Computed values

| Formula | Case | Functional | Remark | Shortest germanium–sulfur distance for 5-coordinate germanium [Å] | Longest Ge–S contact around Ge in 5-fold coordination [Å] | Shortest germanium–tellurium distance for 5-coordinate germanium [Å] | Longest Ge–Te contact around Ge in 5-fold coordination [Å] |
|---|---|---|---|---|---|---|---|
| an SnS-type monolayer of Ge2STe (Ge and S above, Ge and Te below) | relaxed from a polar start | r2SCAN+rVV10 | not checked against measurements; another form is lower than the polar one | 2.36 | 3.57 | 2.74 | 3.28 |